DFT results

According to ωB97M-V//ωB97X-D3(BJ), gaseous MoCl(CO)4⁻ (anion of: tetracarbonylchloromolybdenum) has a spin multiplicity of the ground state of 1.

According to ωB97M-V//ωB97X-D3(BJ), gaseous InMe(OtBu)⁻ (anion of: (tert-butoxo)(methyl)indium) has a spin multiplicity of the ground state of 1.

At the ωB97M-V//ωB97X-D3(BJ) level, gaseous Ni(NMe2)⁺ (cation of: (dimethylamido)nickel) shows a spin multiplicity of the ground state of 3.

According to ωB97M-V//ωB97X-D3(BJ), gaseous BH(CO)⁺ (cation of: carbonylhydridoboron) has a spin multiplicity of the ground state of 2.